Crystal  Space group  System  Theory  Remark  Result
Cu2Pt3Ba  P6/mmm  -  HSEsol  -  N(E) within ~0.2 eV of E_F 0.212 states/eV per atom
HfRuCu4  F-43m  -  SCAN  -  enthalpy of formation -0.1 eV per atom
omega-Ta  -  -  HSE03  -  N(E) within ~0.2 eV of E_F 0.867 states/eV per atom; mean carrier speed at the Fermi energy 4.999 10⁵ m/s
MnHg4Se2Te3  Imm2  -  r²SCAN  not the ground state  lowest zone-centre optic mode frequency (negative when imaginary) 13.28 1/cm
CuNiIrBa  R3m  +1.6% biaxial strain in the (0001) plane, other dimensions held  HSE  without LO-TO splitting  ω_max(Γ) 218 1/cm
NiV5  P-1  -  MACE-MPA-0 (machine-learned potential)  -  cell volume per atom 13 Å³ per atom
Na3Li2InO4  C2  -  r²SCAN  doubtful  directionally averaged hole effective mass (harmonic mean) 1.653 m_0
PtMoTi2  Fm-3m  -  SevenNet-l3i5 (machine-learned potential)  -  enthalpy of formation -0.7 eV per atom
Zn2HgSSe2  Imm2  -  mBJ  -  electron band mass 0.18 m_0
SnRhZrLi  F-43m  -1.5% biaxial strain in the (001) plane  GW (G₀W₀@HSE06)  -  calculated direct band gap 2.233 eV
Hf3ZrCN3  Pm-3m  +1.6% biaxial strain in the (110) plane  vdW-DF-cx  -  N(E) within ~0.2 eV of E_F 0.287 states/eV per atom
CoNi2  Fmmm  -  r²SCAN  -  cell volume per atom 11 Å³ per atom